Calculated properties

Compound; Symmetry; System; Method; Result
CsRbH4N2; No. 6; +3% isotropic strain within the (001) plane; PBEsol; volume 16.6 Å³ per atom
IrRh3Cu; No. 8; -; PBEsol; bulk modulus 285 GPa
LaNi2P2; No. 139; in the ZrNi2P2 lattice; PBEsol; density of states within about 0.2 eV of the Fermi level 0.291 states/eV per atom
CsIF6; R-3; -2% biaxial strain in the (10-10) plane; HISS; calculated smallest direct gap 5.772 eV